potassium disilicate [#9]
functional: r²SCAN+D3
formation energy: -2.8 eV/atom
observed: formation enthalpy -2508.7 kJ/mol (monoclinic, 298 K)

Pb5S2I6 [#12]
functional: PBE0
formation energy: -0.7 eV/atom